Simulation summary

* interstitial N near the interface of HfO2/SiO2 on Si(001) (model 2), 0.3 Å into the amorphous SiO2 from interface 3, the second interface of SiO2 with HfO2, bonded to 1 Hf + 1 O + 1 Si at charge 0, bonded to 1 O + 2 Si at charge -1: TASK (remark: one site in one model; shallow levels aren't counted; its depth differs with its charge) stable charge across the gap of Si -1 e